{"compound": "zirconium tin sulfide ZrSn₂S₆", "space_group": "R3̄", "method": "optB88-vdW", "computed band gap [eV]": 0.50}
{"compound": "Pb2Sn2S3Te", "space_group": "Pmmm", "method": "DFT (LDA)", "computed band gap [eV]": 0.00}
{"compound": "Pt₂SiGe₃", "space_group": "P3m1", "method": "DFT (LDA)", "computed band gap [eV]": 0.00}
{"compound": "Mg-Ni-In compound Mg₂Ni₃In", "space_group": "R3̄m", "method": "hybrid DFT (HSE06)", "computed band gap [eV]": 0.00}